Task: estimate the r2SCAN+rVV10 result for KAs2Te (C2/m).
Answer: density ρ 4.12 g cm⁻³, energy relative to the most stable decomposition products 36 meV atom⁻¹ and cohesive energy per atom 2.87 eV/atom

Q: What does r2SCAN+rVV10 give for CsRbPd2F6 (P4/mmm)?
A: The density ρ is 5.66 g cm⁻³, the energy relative to the most stable decomposition products is -2 meV atom⁻¹ and the cohesive energy per atom is 3.76 eV/atom.